Simulation summary

CdO4Sn3 in Pm-3m, at the lattice parameters of CdNi3O4; PBE; density of states within about 0.2 eV of the Fermi level 0.149 states/eV per atom
C5MoNb2Ta2 in R-3m, under biaxial strain of +3% in the (0001) plane; r²SCAN; density of states within about 0.2 eV of the Fermi level 0.432 states/eV per atom
CoGe in R-3m; PBEsol; density of states within about 0.2 eV of the Fermi level 0.821 states/eV per atom; mean Fermi velocity 3.478 10⁵ m/s; spin polarisation near the Fermi level -18.77 %; largest spin moment on one atom 0.248 μB
AlFe3Ni3Sb in Amm2, under biaxial strain of +1.5% in the (001) plane; AM05; density of states within about 0.2 eV of the Fermi level 0.865 states/eV per atom; spin polarisation near the Fermi level -36.54 %; largest spin moment on one atom 2.033 μB
FeMn2Ni in P4/mmm, under biaxial strain of +1.5% in the (100) plane; WC (remark: doubtful); density of states within about 0.2 eV of the Fermi level 1.418 states/eV per atom; mean Fermi velocity 2.580 10⁵ m/s
NiSi in Pmmn; PBEsol; density of states within about 0.2 eV of the Fermi level 0.286 states/eV per atom; mean Fermi velocity 5.741 10⁵ m/s
alpha′-Ag3In in Pm-3m, +1.5% biaxial strain in the (110) plane, other dimensions held; revTPSS; density of states within about 0.2 eV of the Fermi level 0.292 states/eV per atom; mean Fermi velocity 12.33 10⁵ m/s; energy relative to the unstrained cell 5.529 meV/atom; mean in-plane stress, positive in tension 3.410 GPa
AuGe2In2Pt in R-3m, ε_[11-20] = +1.6%, uniaxial; PBE; density of states within about 0.2 eV of the Fermi level 0.399 states/eV per atom; energy relative to the unstrained cell 0.646 meV/atom; uniaxial stress, positive in tension 0.599 GPa
AsNiPt in P4/nmm; PBEsol; density of states within about 0.2 eV of the Fermi level 0.718 states/eV per atom
Sn2SiC3 in Cm; PBEsol; density of states within about 0.2 eV of the Fermi level 0.238 states/eV per atom
Al4Co2IrNi in Pmm2; PBEsol; density of states within about 0.2 eV of the Fermi level 0.516 states/eV per atom; spin polarisation near the Fermi level 7.57 %; largest spin moment on one atom 0.372 μB
O6Pb2TaTi in P4/mmm, at the lattice parameters of Ba2TiTaO6; PBEsol; density of states within about 0.2 eV of the Fermi level 0.315 states/eV per atom; spin polarisation near the Fermi level 16.44 %; largest spin moment on one atom 0.308 μB
CN3Ta4 in Cmmm; PBE; density of states within about 0.2 eV of the Fermi level 0.346 states/eV per atom
C4VZr3 in Pm-3m, under biaxial strain of -2% in the (110) plane; PBE; density of states within about 0.2 eV of the Fermi level 0.341 states/eV per atom
Mn2Ir3Ni3 in P4mm; PBEsol; density of states within about 0.2 eV of the Fermi level 0.873 states/eV per atom; spin polarisation near the Fermi level 18.42 %; largest spin moment on one atom 2.729 μB
C3Pt2Si3Sn2 in P3m1, under biaxial strain of +1.2% in the (11-20) plane; r²SCAN; density of states within about 0.2 eV of the Fermi level 0.275 states/eV per atom